DFT results

hexagonal B5 Ga1 N3 P3 (space group P-6m2, No. 187) (at 0.5 GPa) was studied in rev-vdW-DF2, where its calculated energy gap equals 0.61 eV.

A sheet of In2SeS was studied in optB88-vdW, where its calculated energy gap equals 1.54 eV.